Simulation summary

α-cristobalite SiO2(101) with 4.9 single silanols per nm², band of the bend of OH bonded to Si (the lower in wavenumber of 2 such; one mode per cell) at the reacting site before the step O-Hf(C5H5)(NMe2)2* → O-HfH(C5H5)(NMe2)* + MeN=CH2 (earlier: HfCp(NMe2)3 binds at O-H and loses NMe2 as HNMe2), 1.6 nm² cell by GGA-PBEsol (remark: not checked against measurements) => infrared intensity (per cell, field normal to the surface) 44 km/mol
Si(111) surface with all other sites capped by H, band of the Si-H stretch of SiH bonded to three Si (one mode per cell) at the reacting site after the step GeH4(g) → GeH3* + H* (at two neighbouring top atoms (bare Si and bare Si)), cell area 1.2 nm² by r2SCAN+rVV10 (remark: not checked against measurements; this method's intensities are noisy on Si and Ge, and weak ones by twofold or more; the product may have lower forms) => infrared intensity (per cell, field normal to the surface) 14 km/mol
β-Si3N4(0001) with 6.0 NH2 and 6.0 NH per nm², band of the C-O stretch of CO bonded to Mo (the higher in wavenumber of 2 such; one mode per cell) at the reacting site after the step Mo(CO)6 → Mo(CO)5* + CO, 1.5 nm² cell by rev-vdW-DF2 (remark: not checked against measurements; the product may have lower forms) => infrared intensity (per cell, field normal to the surface) 110 km/mol